Task: estimate the r²SCAN result for Ta6W (C2/m).
Answer: mean nearest-neighbour (NN) distance of tantalum for a coordination number of 8 2.857 Å

Q: What does HSE06 give for a (100) slab of EuFeO3 (Pnma, no. 62) (8.0 Å thin film) (remark: not the ground state)?
A: The maximum spin magnetic moment on a single atom is 6.089 Bohr magnetons.

Q: What does SOGGA give for a Fe-on-Cu substitution (Fe_Cu) in Cu3Au-type Cu3Pt (sublattice concentration 1/24)?
A: The substitution energy E_sub is 0.19 eV.

Task: estimate the HSE06 result for a (110) slab of Al3Ni2Pd (P4/mmm, no. 123) (8.2 Å thin film).
Answer: computed bandgap 0.00 eV